SrHgCd (P-6m2) by DFT-r2SCAN → field gradient Vzz (Sr) -0.89 ×10²¹ V/m², field gradient's asymmetry (Sr) 0.00, quadrupole coupling size (Sr) 6.59 MHz, highest NQR line (Sr) 1.10 MHz, field gradient Vzz (Cd) 15.1 ×10²¹ V/m², field gradient's asymmetry (Cd) 0.00
NiMnP2O7 (C2) by r2SCAN+U → field gradient Vzz (Ni) 1.17 ×10²¹ V/m², field gradient's asymmetry (Ni) 0.49, quadrupole coupling size (Ni) 4.59 MHz, highest NQR line (Ni) 2.38 MHz, field gradient Vzz (Mn) 7.13 ×10²¹ V/m², field gradient's asymmetry (Mn) 0.25
Cs2TlGe2I7 (C2/m) by r2SCAN+rVV10 → field gradient Vzz (Cs) -1.24 ×10²¹ V/m², field gradient's asymmetry (Cs) 0.24, quadrupole coupling size (Cs) 0.103 MHz, highest NQR line (Cs) 0.022 MHz, field gradient Vzz (Tl) -0.33 ×10²¹ V/m², field gradient's asymmetry (Tl) 0.57
Mg8Zn2In (C2/m) by DFT-r2SCAN → field gradient Vzz (Zn) 3.32 ×10²¹ V/m², field gradient's asymmetry (Zn) 0.39, quadrupole coupling size (Zn) 9.78 MHz, highest NQR line (Zn) 2.85 MHz, field gradient Vzz (In) 5.36 ×10²¹ V/m², field gradient's asymmetry (In) 0.36
CrFeAs2 (Pnnm) by DFT-r2SCAN → field gradient Vzz (Cr) -2.90 ×10²¹ V/m², field gradient's asymmetry (Cr) 0.31, quadrupole coupling size (Cr) 10.5 MHz, highest NQR line (Cr) 5.34 MHz, field gradient Vzz (Fe) -7.20 ×10²¹ V/m², field gradient's asymmetry (Fe) 0.34
YBiSn2O7 (Imma) by DFT-r2SCAN → field gradient Vzz (Y) -11.3 ×10²¹ V/m², field gradient's asymmetry (Y) 0.15, field gradient Vzz (Bi) -20.8 ×10²¹ V/m², field gradient's asymmetry (Bi) 0.02, quadrupole coupling size (Bi) 212 MHz, highest NQR line (Bi) 35.4 MHz
Mg3Pd12Ag (P4/mmm) by DFT-r2SCAN → field gradient Vzz (Ag) 0.29 ×10²¹ V/m², field gradient's asymmetry (Ag) 0.00
MgScGaO4 (Imma) by DFT-r2SCAN → field gradient Vzz (Mg) 0.57 ×10²¹ V/m², field gradient's asymmetry (Mg) 0.36, quadrupole coupling size (Mg) 2.74 MHz, highest NQR line (Mg) 0.801 MHz, field gradient Vzz (Sc) -1.20 ×10²¹ V/m², field gradient's asymmetry (Sc) 0.87
Tl2CeNp2Se6 (C2/m) by r2SCAN+rVV10 → field gradient Vzz (Tl) -5.10 ×10²¹ V/m², field gradient's asymmetry (Tl) 0.02
Ag2Au8Sn (C2/m) by DFT-r2SCAN → field gradient Vzz (Sn) -2.43 ×10²¹ V/m², field gradient's asymmetry (Sn) 0.44
NbPdPt2 (Pmmn) by DFT-r2SCAN → field gradient Vzz (Nb) 4.62 ×10²¹ V/m², field gradient's asymmetry (Nb) 0.22, quadrupole coupling size (Nb) 35.8 MHz, highest NQR line (Nb) 5.94 MHz, field gradient Vzz (Pd) 7.84 ×10²¹ V/m², field gradient's asymmetry (Pd) 0.33
Sc3GaO (Pm-3m) by DFT-r2SCAN → field gradient Vzz (Sc) -2.92 ×10²¹ V/m², field gradient's asymmetry (Sc) 0.00, quadrupole coupling size (Sc) 15.5 MHz, highest NQR line (Sc) 3.33 MHz, field gradient Vzz (Ga) 0.00 ×10²¹ V/m², field gradient Vzz (O) 0.00 ×10²¹ V/m²
lithium tetrafluoroborate (LiBF4) (P3121) by DFT-r2SCAN → field gradient Vzz (Li) 0.052 ×10²¹ V/m², field gradient's asymmetry (Li) 0.35, quadrupole coupling size (Li) 0.051 MHz, highest NQR line (Li) 0.026 MHz, field gradient Vzz (B) -0.025 ×10²¹ V/m², field gradient's asymmetry (B) 0.21
ordered CuIn0.5Al1.5 (P-4m2) by DFT-r2SCAN → field gradient Vzz (Cu) 0.28 ×10²¹ V/m², field gradient's asymmetry (Cu) 0.81, quadrupole coupling size (Cu) 1.51 MHz, highest NQR line (Cu) 0.835 MHz, field gradient Vzz (In) -0.80 ×10²¹ V/m², field gradient's asymmetry (In) 0.00
YInTeO6 (P312) by DFT-r2SCAN → field gradient Vzz (Te) 1.97 ×10²¹ V/m², field gradient's asymmetry (Te) 0.00, field gradient Vzz (O) 10.4 ×10²¹ V/m², field gradient's asymmetry (O) 0.75, quadrupole coupling size (O) 6.45 MHz, highest NQR line (O) 1.78 MHz
In4GaSn2 (R-3m) by DFT-r2SCAN → field gradient Vzz (Ga) 6.46 ×10²¹ V/m², field gradient's asymmetry (Ga) 0.00, quadrupole coupling size (Ga) 26.7 MHz, highest NQR line (Ga) 13.4 MHz, field gradient Vzz (Sn) 6.61 ×10²¹ V/m², field gradient's asymmetry (Sn) 0.00